{"compound": "tetragonal VMoH4", "space_group": "No. 123", "system": "(101) slab", "method": "DFT-r2SCAN", "electron work function [eV]": 4.43}